Calculated properties

Formula & Symmetry & System & Functional & Result \\
\hline
KLaTi2O6 & #38 & +2% isotropic strain within the (001) plane & DFT-PBEsol & lattice constant a 7.957 Å; lattice constant b 5.605 Å; lattice constant c 5.427 Å; density 5.073 g/cm³; mean distance to the nearest neighbour 2.084 Å; shortest distance from O to its first shell of neighbours 1.921 Å \\
ordered Sc0.875In0.125N & #12 & +1.5% uniaxial strain parallel to [010] & DFT-PBE & lattice constant a 10.13 Å; lattice constant b 4.607 Å; lattice constant c 9.055 Å; density 4.755 g/cm³; mean distance to the nearest neighbour 2.231 Å; shortest distance from Sc to its first shell of neighbours 2.192 Å \\
CuBiS3 & #167 & pressure: 6 GPa & DFT-PBEsol & lattice constant a 7.471 Å; lattice constant c 11.11 Å; density 6.838 g/cm³; mean distance to the nearest neighbour 2.270 Å; shortest distance from Bi to another atom 2.779 Å \\
TiPdSi2 & Pmc21 & - & DFT-PBEsol & lattice constant a 3.727 Å; lattice constant b 4.756 Å; lattice constant c 6.526 Å; density 6.042 g/cm³; mean distance to the nearest neighbour 2.440 Å \\